{"compound": "NiSi (011) (MnP structure) with a Rh (111) overlayer", "method": "r2SCAN+rVV10", "remark": "this method failed its lab check", "ideal work of separation [J/m²]": 4.39, "work of adhesion (capped at twice the metal surface energy) [J/m²]": 4.39, "equilibrium wetting angle θ_eq [°]": 50}
{"compound": "hexagonal LiO (0001)/monoclinic Ta2O5 (100) junction", "method": "r2SCAN+rVV10", "ideal work of separation [J/m²]": 0.58, "shortest nearest-neighbor distance across the interface [Å]": 1.91, "interface dipole potential step ΔV [eV]": -0.97}
{"compound": "hexagonal Ta5N6 (10-10)/tetragonal ZrS (001) junction", "method": "r2SCAN+rVV10", "ideal work of separation [J/m²]": 2.42, "shortest nearest-neighbor distance across the interface [Å]": 2.41, "Φ(Ta5N6) − Φ(ZrS) [eV]": 0.62}
{"compound": "Zr-ended SrZrO3 (010) (orthorhombic perovskite structure) with a RuAl (110) overlayer", "method": "r2SCAN+rVV10", "remark": "this method failed a lab check: a work of adhesion's change between two substrates", "ideal work of separation [J/m²]": 1.44, "work of adhesion (capped at twice the metal surface energy) [J/m²]": 1.44, "equilibrium wetting angle θ_eq [°]": 118}
{"compound": "ZrO2 (101) (tetragonal zirconia structure) with a K (110) overlayer", "method": "r2SCAN+rVV10", "remark": "this method failed a lab check: a work of adhesion's change between two substrates", "ideal work of separation [J/m²]": 0.38, "work of adhesion (capped at twice the metal surface energy) [J/m²]": 0.26, "equilibrium wetting angle θ_eq [°]": 0}
{"compound": "cubic LiGa (111)/cubic NiSi2 (111) junction", "method": "r2SCAN+rVV10", "ideal work of separation [J/m²]": 1.47, "shortest nearest-neighbor distance across the interface [Å]": 2.52, "Φ(LiGa) − Φ(NiSi2) [eV]": -1.45}
{"compound": "cubic YZn (110)/cubic Ca3BiN (110) junction", "method": "r2SCAN+rVV10", "remark": "this method failed a lab check: work of separation", "ideal work of separation [J/m²]": 1.09}
{"compound": "cubic AlP (100)/orthorhombic Sr2Si (001) junction", "method": "r2SCAN+rVV10", "ideal work of separation [J/m²]": 1.47, "shortest nearest-neighbor distance across the interface [Å]": 2.26, "interface dipole potential step ΔV [eV]": 3.32}
{"compound": "Mo2C (110) (ζ-Fe2N structure) with an Ag (001) overlayer", "method": "r2SCAN+rVV10", "ideal work of separation [J/m²]": 2.48, "work of adhesion (capped at twice the metal surface energy) [J/m²]": 2.48, "equilibrium wetting angle θ_eq [°]": 23, "metal–substrate distance [Å]": 1.85}
{"compound": "Cmcm BaPd(010) on P4mm BaTiO3(100)", "method": "r2SCAN+rVV10", "remark": "this method failed a lab check: work of separation", "ideal work of separation [J/m²]": 1.39}
{"compound": "tetragonal NbTe4 (100)/tetragonal InGaP2 (100) [zincblende (110)] junction", "method": "r2SCAN+rVV10", "remark": "this method failed a lab check: work of separation", "ideal work of separation [J/m²]": 0.50}
{"compound": "tetragonal Ca2ZnN2 (001)/tetragonal NiSi3P4 (102) junction", "method": "r2SCAN+rVV10", "ideal work of separation [J/m²]": 0.71, "shortest nearest-neighbor distance across the interface [Å]": 2.98, "interface dipole potential step ΔV [eV]": -3.22}